Computed values

formula	space group	method	volume [Å³ per atom]
Ge3Sn5	Fmm2	PBEsol	30.0